Simulation summary

TM run on Nb2Pd (I4/mcm) finished: reflectance at 589 nm = 64.50 %, n(589 nm) = 3.161, absorption index k at 589 nm = 4.278, n(193 nm) = 1.186, absorption index k at 193 nm = 2.130
PBEsol run on B1 cadmium telluride finished: reflectance at 589 nm = 44.13 %, n(589 nm) = 4.746, n(193 nm) = 1.760 [observed: CdTe (F-43m): refractive index 2.7 (at 3000 nm)]
r²SCAN+rVV10 run on CrMoO4 (R3m), superlattice with a 1 + 1 repeat finished: reflectance at 589 nm = 42.56 %, n(589 nm) = 3.346, absorption index k at 589 nm = 2.100, n(193 nm) = 2.436, absorption index k at 193 nm = 1.410
HSE06 run on Sr2MnZnO2SeS (P3m1), superlattice with a 2 + 2 repeat finished: reflectance at 589 nm = 13.65 %, n(589 nm) = 2.172, absorption index k at 589 nm = 0.004, n(193 nm) = 2.527, absorption index k at 193 nm = 0.880